In$_7$HfV$_7$O$_{28}$(CO$_4$) [Cm] by a learned potential, harmonic, on a structure that the potential relaxed and DFT didn't -> MLIP-predicted lowest ω$_{opt}$(Γ) (< 0 if imaginary) 60 cm⁻¹, highest Γ-point phonon frequency without LO-TO splitting (machine-learning potential) 1135 cm⁻¹, minimum phonon frequency over cell-doubling q-points with a machine-learned interatomic potential (negative values denote imaginary frequencies) 43 cm⁻¹, largest imaginary phonon frequency from a machine-learning potential (given as negative, 0 if none) 0 cm⁻¹, highest phonon frequency from a machine-learned interatomic potential 1152 cm⁻¹, ⟨ω$_{ph}$⟩ (ML potential) 412 cm⁻¹
Mg$_2$Ti$_3$Ga$_2$C$_2$ [P$\bar{3}$m1] by DFT (r2SCAN) -> average volume per atom 15 Å^3/atom